DFT results

## 2H-CuScO$_2$
r²SCAN results
ρ$_{calc}$: 4.59 g/cm3
formation energy with respect to competing phases: 12 meV/atom
E$_{coh}$: 5.99 eV/atom

## V$_6$GaAs (Pm-3)
r2SCAN+rVV10 results
ρ$_{calc}$: 7.11 g/cm3
formation energy with respect to competing phases: 23 meV/atom
E$_{coh}$: 4.84 eV/atom
N(E$_F$): 1.27 per eV per atom

## CsIn5Te8 (P2)
r2SCAN+rVV10 results
ρ$_{calc}$: 5.13 g/cm3
E$_{coh}$: 2.95 eV/atom

## Cs$_2$NaPt$_3$RhTe$_6$ (R-3m)
r2SCAN+rVV10 results
ρ$_{calc}$: 7.34 g/cm3
formation energy with respect to competing phases: -9 meV/atom
E$_{coh}$: 3.96 eV/atom

## TbGeH2 (Cmcm)
r²SCAN results
ρ$_{calc}$: 7.68 g/cm3
N(E$_F$): 0.197 per eV per atom

## chalcopyrite BeSiP$_2$
r²SCAN results
ρ$_{calc}$: 2.46 g/cm3
formation energy with respect to competing phases: -153 meV/atom
E$_{coh}$: 4.27 eV/atom

## RuInGa$_2$ (P-42$_1$m)
r2SCAN+rVV10 results
ρ$_{calc}$: 7.77 g/cm3
formation energy with respect to competing phases: 7 meV/atom
E$_{coh}$: 4.19 eV/atom

## WTc$_3$ (P6$_3$/mmc)
r²SCAN results
ρ$_{calc}$: 13.51 g/cm3
formation energy with respect to competing phases: 141 meV/atom
E$_{coh}$: 6.55 eV/atom
N(E$_F$): 1.16 per eV per atom

## W$_2$ReO$_8$F (C2/m)
GGA-PBEsol results
ρ$_{calc}$: 7.07 g/cm3
formation energy with respect to competing phases: -21 meV/atom
N(E$_F$): 0.22 per eV per atom

## Al4Si2C5 (R-3m)
r²SCAN results
ρ$_{calc}$: 3.07 g/cm3
formation energy with respect to competing phases: 72 meV/atom
E$_{coh}$: 5.80 eV/atom

## NaDyF$_4$ (P1)
r²SCAN results
ρ$_{calc}$: 6.07 g/cm3
formation energy with respect to competing phases: -38 meV/atom

## K2LaSbS4 (C2), no spin
r2SCAN+rVV10 results
ρ$_{calc}$: 3.52 g/cm3
E$_{coh}$: 4.12 eV/atom

## Si2O(BO3)2 (C2)
r²SCAN results
ρ$_{calc}$: 2.24 g/cm3
formation energy with respect to competing phases: 35 meV/atom
E$_{coh}$: 6.55 eV/atom

## BiAlS$_3$ (Pnma)
r²SCAN results
ρ$_{calc}$: 5.13 g/cm3
formation energy with respect to competing phases: 13 meV/atom
E$_{coh}$: 3.77 eV/atom

## NH$_4$In$_4$I$_5$ (Cmm2)
r2SCAN+rVV10 results
ρ$_{calc}$: 4.85 g/cm3
formation energy with respect to competing phases: 27 meV/atom
E$_{coh}$: 2.77 eV/atom

## ordered In$_{0.5}$Ga$_{0.5}$S (P2/m)
r2SCAN+rVV10 results
ρ$_{calc}$: 4.53 g/cm3
formation energy with respect to competing phases: 57 meV/atom
E$_{coh}$: 3.64 eV/atom